First-principles data

## surface-chlorinated α-Al2O3(0001) with terminal Cl and bridging OH coverages of 5.1 and 5.1 nm⁻², respectively, etch step *AlCl + *O + HF(g) + H2O(g) → *AlCl-F + *O-H + H2O(g) (HF splitting its H-F bond over AlCl and O, with H2O as the proton's relay), A_cell = 1.37 nm²
RPBE//r2SCAN+rVV10 results
remark: not checked against measurements
co-adsorption energy of both molecules before reaction (negative if bound): -0.33 eV
reaction energy (from the separated reactants to the separated products): 0.02 eV
reaction energy (from the separated reactants to the adsorbed products, before desorption): -0.37 eV
desorption energy of the gaseous product: 0.38 eV

## the aqueous half-reaction [Fe(CN)2(H2O)4]⁺ + e⁻ ⇌ [Fe(CN)2(H2O)4], ligand, in any protonation state: cyanide
PBE0-D3(BJ)/SMD//B3LYP-D4 with 12 explicit outer waters results
remark: the method's mean absolute error on like measurements is 0.19 V
standard reduction potential vs SHE: 0.86 V

## isolated neutral Rh–Os atom pair, for the lowest state found, signed by the polarity of the osmium end
scalar-relativistic r2SCAN results
dipole moment (0.4 Å apart): -3.91 D
dipole moment (0.45 Å apart): 0.62 D
dipole moment (0.5 Å apart): -0.43 D
dipole moment (0.6 Å apart): 0.71 D
dipole moment (0.7 Å apart): 0.05 D
dipole moment (0.8 Å apart): 0.21 D

## Ru(0001) with 1.0 Cl per nm² on its terrace, etch step *RuCl + *Cl → RuCl2(g) (the Ru is an adatom, and takes Cl from the terrace), 1.01 nm² cell
RPBE//r2SCAN+rVV10 results
remark: not checked against measurements; a higher saddle may lie on the way
activation barrier: 0.79 eV
reverse barrier (from the adsorbed products): 0.44 eV

## the gas-phase dissociative electron attachment e⁻ + HfF3(NMe2) → HfF3 + NMe2⁻
B2GP-PLYP-D3(BJ)//ωB97X-D3(BJ) results
remark: not checked against measurements
thermochemical threshold energy at 0 K: 3.73 eV

## CH3Cl* → CH3* + Cl* on Co(0001)
optB88-vdW//rev-vdW-DF2 results
remark: not checked against measurements
reaction energy (each species adsorbed separately): -1.57 eV

## Si2N2O (Cmc21), O on N's site, charge 0, spin 1/2, about C1 symmetry, nucleus: O with 2 Si at 1.62 to 1.63 Å, 1.62 Å from the atom with the most spin
PBEsol on HSE06 geometries results
remark: this charge is never the stable one
isotropic ¹⁷O hyperfine coupling a: -34.2 MHz
axial ¹⁷O hyperfine coupling b (A∥ = a + 2b): -14.2 MHz
quadrupole coupling eQVzz/h of ¹⁷O: -4.16 MHz
net spin on the atom (in its Voronoi cell): 0.090 electrons

## tetragonal P42/nmc Hf0.5Zr0.5O2 with V substituting 6.25% of the cation sites and N substituting 3.12% of the anion sites, 0 GPa, Hf15Zr15V2O62N2 quasirandom supercell, single configuration
r2SCAN+rVV10 results
remark: this method missed its lab check
energy relative to the polar Pca21 phase: 23.7 meV per formula unit

## cleavage of the Si–O bond by aqueous H2F3⁻ in the Si(OH)3-OSi(OH)3 cluster model of SiO2, explicit solvation by 3 further H2O, 1 mol dm⁻³ etchant, by an associative mechanism
r2SCAN-D4/SMD//B3LYP-D4 results
remark: this method missed its lab check
Gibbs energy of the reactant complex relative to the separated reactants (25 °C): -16.5 kJ/mol
Gibbs energy of the first transition state relative to the separated reactants (Si-F forms, 25 °C): 24.4 kJ/mol
Gibbs energy of the intermediate relative to the separated reactants (adduct, 25 °C): 6.4 kJ/mol
Gibbs energy of the second transition state relative to the separated reactants (Si-O breaks and H transfer, 25 °C): 17.6 kJ/mol
Gibbs energy of the product complex relative to the separated reactants (25 °C): -29.1 kJ/mol

## wurtzite GaN (P63mc, no. 186), Rh_i, lowest-energy structure taken separately for each charge
hybrid DFT (HSE06) results
remark: not checked against measurements
lowest principal value of the elastic dipole (positive if it expands the crystal) (charge +1, Fermi level at the valence band top): 15.0 eV
middle principal value of the elastic dipole (positive if it expands the crystal) (charge +1, Fermi level at the valence band top): 23.4 eV
highest principal value of the elastic dipole (positive if it expands the crystal) (charge +1, Fermi level at the valence band top): 23.4 eV

## SiOCH, modeled as methylated amorphous SiO2 with 2.8 Si-CH3 and 1.4 OH per nm², C6H6 adsorbed, in-plane cell area 1.45 nm²
transition-state theory on HSE06-D3(BJ)//r2SCAN+rVV10 results
remark: not checked against measurements; one patch of a glass that a learned potential made; the slab may have a lower form
Arrhenius activation energy of molecular desorption (250 °C): 0.59 eV
log10 of the rate constant of molecular desorption in s⁻¹ (150 °C): 8.1
log10 of the rate constant of molecular desorption in s⁻¹ (250 °C): 9.4
log10 of the rate constant of molecular desorption in s⁻¹ (350 °C): 10.3
log10 of the rate constant of molecular desorption in s⁻¹ (450 °C): 10.9

## dimerized Si0.5Ge0.5(100)-(2×1) with all dimer atoms singly capped by hydrogen, etch step (*Ge)2(*SiH)GeH + Cl(g) → (*Ge)2(*SiH)Ge• + HCl(g) (Cl• taking H), A_cell = 1.22 nm²
rev-vdW-DF2//r2SCAN+rVV10 results
remark: not checked against measurements; one random arrangement of the alloy; without the halogen atom's spin-orbit coupling
reaction energy (from the separated reactants to the separated products): -1.49 eV
reaction energy (from the separated reactants to the adsorbed products, before desorption): -1.73 eV

## V_O+H complex in a-GaZnO with Ga:Zn = 1:5
HISS results
remark: a learned potential made the glass; not checked against measurements
standard deviation over sites of the reaction energy per H of filling the vacancy from H2 gas (charge 0 when empty and +1 when filled, Fermi level at the conduction band minimum): 0.28 eV
standard deviation over sites of the reaction energy per H of filling the vacancy from H2 gas (charge +2 when empty and +1 when filled, Fermi level at the conduction band minimum): 0.55 eV

## SiGe (F-43m) with B replacing 1.56% of the Ge atoms (3.7×10²⁰ cm⁻³), ordered alloy supercell, periodic charge-neutral doping, pristine r2SCAN lattice constants, SOC not included
DFT (r2SCAN) results
remark: the same calculation in HSE06 missed its lab check
computed change in the band gap on doping (between the host-like band edges): -0.009 eV

## amorphous mixed oxide of indium, gallium and zinc in the atomic proportions 3:1:1, O atom (bonded to 4 In; 2.96 Å from the defect) at an O vacancy holding one H (charge -1; as H on metal; the missing O was bonded to 3 In and 1 Ga; nearest metals Ga at 1.7 Å, In at 2.4 Å, In at 2.6 Å, In at 2.9 Å and In at 3.4 Å)
DFT (r2SCAN) results
remark: such values missed their lab check; a learned potential made the glass; it may ionize in a larger cell; metals trap two of the electrons, and in HSE06 such forms are almost never as stable as charge +1; includes a lasting rearrangement of the glass
quadrupole coupling C_Q of ¹⁷O: 1.42 MHz
field-gradient asymmetry η: 0.47

## aqueous conversion of [In(C2H8N2)(OH)(H2O)3]²⁺ (octahedral, singlet, ligand bound by 2 amine N) to [In(C2H8N2)(OH)(H2O)2]²⁺ (trigonal bipyramidal, singlet, ligand bound by 2 amine N), balanced by liquid water; ligand, in any protonation state: ethylenediamine
LC-ωPBE-D3(BJ)/SMD//B3LYP-D4 with no outer waters results
remark: not checked against measurements
standard Gibbs energy change at 25 °C: 16.4 kJ/mol

## amorphous SiBCN with 8 at.% H (Si28B24N54C8H10 model), reaction B-C + H2O → B-OH + H-C of one molecule with one B-C bond, one reaction site chosen for its low-lying saddle point, scissile bond 1.59 Å, target B with a first shell of 2 N and 1 C, leaving C with 3 B and 1 Si at 99°, 116° and 126° to the scissile bond
r2SCAN on r2SCAN+rVV10 geometries results
remark: not checked against measurements; the glass is a bond-switching model; this glass's gap and easiest reactions may be those of defects
energy of the molecule beside the bond before it reacts (relative to the free gas and the empty glass): -0.86 eV

## 4H-SiC, (H_i–Si_C) defect complex, 4H polytype, charge 0, spin 1/2, on the hexagonal site of C, about Cs symmetry, nucleus: Si with 3 C at 1.87 Å and 1 Si at 2.15 Å, 2.5 Å from the atom with the most spin, mean of 2 alike
DD-PBE0 on HSE06 geometries results
remark: this charge is never the stable one; the isotropic part lacks core polarization
isotropic ²⁹Si hyperfine coupling a: -28.9 MHz
axial ²⁹Si hyperfine coupling b (A∥ = a + 2b): -2.79 MHz

## COOH on the silicon-terminated PtSi(011) surface, Miller index referred to axes b < a < c
r2SCAN+rVV10//rev-vdW-DF2 results
remark: the same calculation in rev-vdW-DF2 missed its lab check
formation energy (against H2O(g), CH4(g) and H2(g)): 1.54 eV

## Si (Fd-3m), Bi on Si's site at the Lomer edge dislocation, Burgers vector 1/2⟨110⟩, line along ⟨110⟩, glide plane (001), core structure: 5/7 ring, one defect per 15.4 Å of line
HSE06 on r2SCAN geometries results
remark: the same calculation in r2SCAN missed its lab check; the crystal between the cell's cores is strongly sheared
binding energy to the dislocation (positive if they attract, Fermi level 0.23 eV above the valence band): 0.92 eV
binding energy to the dislocation (positive if they attract, Fermi level 0.93 eV above the valence band): 1.18 eV

## [Sb(OH)3](aq) + NH2OH ⇌ [Sb(NH2OH)(OH)3](aq), ligand, in any protonation state: hydroxylamine
r2SCAN-D4/SMD//B3LYP-D4 with no outer waters results
remark: not checked against measurements, and ωB97M-V/SMD's mean absolute error on binding constants is 8.1 log units
log10 of the equilibrium constant at 25 °C: -1.7

## isolated neutral He–Ge atom pair, lowest-lying state found, classical elastic scattering, repulsive part of the interaction, Ge initially at rest, vs. He lab kinetic energy
scalar-relativistic r2SCAN results
remark: not checked against measurements
nuclear stopping cross section (at 106 eV): 14.0 eV Å²
nuclear stopping cross section (at 317 eV): 19.9 eV Å²
nuclear stopping cross section (at 1055 eV): 25.1 eV Å²
nuclear stopping cross section (at 3165 eV): 27.3 eV Å²

## gas-phase reaction TiCp(OMe)3 + H2 → TiCpH(OMe)2 + MeOH
CCSD(T)//PBE0-D3(BJ) results
remark: not checked against measurements
reaction enthalpy at 298 K: 113.8 kJ/mol

## cubic In2O3, (H_i–Al_In) defect complex, lowest-energy structure taken separately for each charge
DFT (r2SCAN) results
remark: not checked against measurements
relaxation volume (charge +1, Fermi level at the valence band top): -8.0 Å³
relaxation volume (charge +1, Fermi level at the conduction band bottom): -2.6 Å³
slope of the formation energy with tensile biaxial strain in the (001) plane (charge +1, Fermi level at the valence band top, minimum over orientations): 61 meV/%
slope of the formation energy with tensile biaxial strain in the (001) plane (charge +1, Fermi level at the valence band top, maximum over orientations): 115 meV/%
slope of the formation energy with tensile strain under uniaxial stress along [110] (charge +1, Fermi level at the valence band top, minimum over orientations): 15 meV/%
slope of the formation energy with tensile strain under uniaxial stress along [110] (charge +1, Fermi level at the valence band top, maximum over orientations): 50 meV/%

## bare TiN(100), full inhibitor layer of acetylacetone (enol) (bound by Hacac → C5H7O2* + ½ H2), 1.78 nm² cell, 3.4 molecules per nm²
r2SCAN+rVV10 results
remark: its electronic state is in doubt
diameter of the widest opening once the most weakly held molecule is removed: 2.2 Å
fraction of the surface covered by the molecules' van der Waals spheres: 0.95
diameter of the widest opening: 0.7 Å
mean height of the molecules' top atoms above the surface: 5.0 Å

## aqueous cleavage of the Ge-O bond of Ge(OH)3-OSiH3 (a cluster model of SiGe's oxide) by H2O2 (keeping its O-O bond), explicit solvation by 3 further H2O, 1 mol dm⁻³ etchant, by an associative mechanism
DLPNO-CCSD(T)/CBS//B3LYP-D4 plus ωB97M-V/SMD solvation results
remark: this method missed its lab check; the change with temperature is unreliable
log10 of the Eyring rate per bond in s⁻¹ (80 °C, 1 mol/L of etchant): -1.9

## bare amorphous HfO2, ligand transfer O* + CCl4 → O-CCl3* + Cl*, which hands Cl to a top Hf atom (originally bonded to 5 O), 1.19 nm² cell
r2SCAN+rVV10 results
remark: one patch of a glass that a learned potential made
length of the new Cl-Hf bond in the product: 2.36 Å
length of the new C-O bond in the product: 1.34 Å

## amorphous mixed oxide of indium, gallium and zinc in the atomic proportions 1:3:2, Zn atom (neighbours O at 1.90, 1.95 and 2.09 Å; nearest metal Zn at 2.82 Å; 1.38 Å from the defect) at an O vacancy holding one H (charge 0; as H on metal; the missing O was bonded to 1 Ga and 3 Zn; nearest metals Zn at 1.4 Å, Ga at 1.8 Å, Ga at 3.2 Å, Zn at 3.4 Å and Ga at 3.6 Å)
HSE06 on r2SCAN geometries results
remark: a learned potential made the glass; this form is never the stable one in HSE06
net s spin on the atom (in its PAW sphere): 0.034 electrons
net p spin on the atom (in its PAW sphere): 0.036 electrons
net d spin on the atom (in its PAW sphere): 0.007 electrons

## clean (111) facet of Cu, bis(cyclopentadienyl)dihydridomolybdenum adsorbed, in-plane cell area 0.88 nm²
r2SCAN+rVV10 results
molecular adsorption energy (negative if bound): -1.43 eV

## surface step C2H5* + O* → C2H4* + OH* on the (110) face of tungsten
harmonic transition-state theory on optB88-vdW//rev-vdW-DF2 results
remark: the same calculation in rev-vdW-DF2 missed its lab check on barriers
log10 of the forward rate constant in s⁻¹ (200 °C, per site at unit coverages): 0.1
log10 of the forward rate constant in s⁻¹ (300 °C, per site at unit coverages): 2.3
log10 of the forward rate constant in s⁻¹ (400 °C, per site at unit coverages): 3.9
log10 of the backward rate constant in s⁻¹ (300 °C, per site at unit coverages): 8.2

## amorphous mixed oxide of indium, gallium and zinc in the atomic proportions 1:4:1, In atom (neighbours O at 2.15, 2.17, 2.18, 2.19 and 2.20 Å; nearest metal Ga at 3.06 Å; 4.1 Å from the defect) at an O vacancy (charge +1; the missing O was bonded to 1 In and 2 Ga; nearest metals In at 1.6 Å, Ga at 2.6 Å, Ga at 3.1 Å, Zn at 3.3 Å and Ga at 3.4 Å)
DFT (r2SCAN) results
remark: not checked against measurements; a learned potential made the glass; this method's Ga and In couplings were 30 to 70% too small in two measured radicals; the isotropic part lacks core polarization; this form is never the stable one in HSE06
isotropic ¹¹⁵In hyperfine coupling: 136 MHz
principal ¹¹⁵In hyperfine value (smallest in size): 136 MHz
principal ¹¹⁵In hyperfine value (middle in size): 136 MHz
principal ¹¹⁵In hyperfine value (largest in size): 137 MHz

## Cl⁻ production by DEA to gas-phase SiFClBrI with SiFBrI as the neutral fragment
PBE0-D3(BJ)//ωB97X-D3(BJ) results
remark: not checked against measurements
thermochemical threshold energy at 0 K: 0.97 eV